DFT results

r2SCAN gives AuCu5Sn6 [R-3] an a-axis lattice constant of 7.245 Å, a cell length c of 15.32 Å, a crystallographic density D_x of 8.777 g/cm^3, an avg. NN distance r_NN of 2.594 Å and a minimum distance between any two atoms of 2.506 Å.
r2SCAN gives Bi substituting for Al (site 1 of 2) in D022 NbAl3 [I4/mmm] (1 in 27) a density of states within about 0.4 eV of the Fermi energy of 0.230 states/eV per atom.
r2SCAN predicts that monoclinic ZnInSiN3 [Cc] has a formation energy per atom of -0.62 eV/atom.
PBEsol+SOC predicts that a (110) thin film of ThSb (thickness ≈ 11 Å, Gd substituted for the outermost Th) has a magnetic moment per atom of 1.75 μB/atom.
MACE-MPA-0 (machine-learned potential) predicts that Mg3MnSn2Br18 [P-1] has a bulk modulus K of 17 GPa.
HSE06 predicts that Ta2NbSb [P42/mmc] has a density of states within about 0.4 eV of the Fermi energy of 0.374 states/eV per atom.
HSE06 predicts that triclinic Sc2GaAlN4 [P1] has a calculated E_gap of 2.15 eV.
r2SCAN gives the (1 1 0) face of cubic LaYRhCu [F-43m] (12.3 Å slab) a density of states within about 0.2 eV of the Fermi energy of 0.753 states/eV per atom.
r2SCAN predicts that Bi substituting for Ge in thortveitite-type Sc2Ge2O7 [C2/m] (1 in 6) has a calculated widest gap in the density of states around E_F of 2.580 eV and a calculated occupied-unoccupied gap of 0.887 eV.
PBEsol predicts that Nb on the Ti site (NbTi) in tetragonal Ti2TaCo3 [P4/mmm] (substituted fraction x = 1/8) has an a-axis lattice constant of 2.892 Å, a cell length c of 9.348 Å, a mean distance between the dopant and its 8 nearest neighbours of 2.526 Å and a per-atom volume change ΔV/V_0 of 1.003 %.
r2SCAN predicts that Mo4ReS9Te [Cm] (remark: doubtful: it includes the strain energy of another functional's geometry) has a formation energy per atom of -0.79 eV/atom.
PBEsol gives monoclinic Ni3SiGe3 [Cm] a cell volume per atom of 13.8 Å^3/atom.
rev-vdW-DF2 gives the (11-20) surface of CoCu [R-3m] (7.4 Å film) a work function Φ of 4.64 eV.
PBEsol+DMFT predicts that Al on the B site (AlB) in tetragonal La2RhNiB2N2 [P-4m2] (x_Al = 12.5%) has a largest persistent d-electron local moment in the paramagnet of 0.051 Bohr magnetons and a largest equal-time local magnetic moment of any d shell of 1.224 Bohr magnetons.
PBEsol gives a neutral O vacancy (next to 1 V) in Y6VO12 [R-3] (38-atom cell) a density of states within about 0.4 eV of the Fermi energy of 0.000 states/eV per atom and a highest spin moment of any atom of 0.000 Bohr magnetons.
PBEsol predicts that Ta on the Mo site (TaMo) in scheelite-type SrMoO4 (substituted fraction x = 1/4) has a substitutional energy of 0.23 eV.
r2SCAN gives V4Al3 [I4/mmm] a formation energy per atom of -0.24 eV/atom.
HSEsol predicts that the (1 0 0) face of tetragonal WZnAl2 [I-4m2] (3.7 Å slab) has a calculated E_gap of 0.00 eV.
r2SCAN predicts that monoclinic TcPdO4 [P21/c] has a calculated E_gap of 0.00 eV.
rVV10 predicts that orthorhombic HfFe2Ni3 [Imm2] (remark: doubtful: it includes the strain energy of another functional's geometry) has a mixing energy relative to HfFe5 and HfNi5 in the F-43m structure of 44.65 meV/atom.
SCAN+rVV10 gives a two-dimensional structure of trigonal Sb2Te3 [P-3m1] (2 ML) an E_vac − E_CBM of 4.37 eV.
r2SCAN predicts that P on the C site (PC) (site 2 of 5) in monoclinic ordered Sn0.2Si0.8C [Cm] (substituted fraction x = 1/15) has a substitutional energy of 1.84 eV.
PBEsol predicts that tetragonal BaIr4Si4 [I4/m] has a density of states within about 0.4 eV of the Fermi energy of 0.278 states/eV per atom.
HSEsol predicts that tetragonal Sc4AsP2Se [P4/mmm] has a polycrystalline shear wave velocity of 4.086 km/s and a Debye temperature from elastic constants of 505.3 K.
PBEsol gives orthorhombic IrIn2O6 [Pnnm] a cell volume per atom of 13.2 Å^3/atom.
HSE06 gives Mg2GeO4 [Fd-3m] a polycrystalline longitudinal sound velocity of 8.615 km/s, a polycrystalline shear wave velocity of 4.996 km/s and a Debye temperature from elastic constants of 766.3 K. Experiment gives it a longitudinal speed of sound of 8.54 km/s (spinel, polycrystal) and a transverse speed of sound of 4.9 km/s (spinel, polycrystal).
PBEsol gives trigonal CaCu2As2 [P-3m1] a cell volume per atom of 18.6 Å^3/atom.
PBEsol gives the (10-10) face of hexagonal Al3AsSb2 [P63mc] (3.7 Å slab) an E_vac − E_CBM of 3.70 eV.
PBEsol gives the (11-20) surface of CsCrVCl6 [P312] (9.3 Å film) a magnetic moment per atom of 0.67 μB/atom.
r2SCAN+rVV10 predicts that Co on the Be site (CoBe) in cubic BeTe [F-43m] (substituted fraction x = 1/16) has a substitutional energy of 1.17 eV.
r2SCAN gives the (1 0 0) face of monoclinic Zr2N2O [C2/m] (9.5 Å slab) a calculated E_gap of 1.77 eV.
r2SCAN+SOC gives trigonal HfZrCSb [P-3m1] a calculated E_gap of 0.00 eV.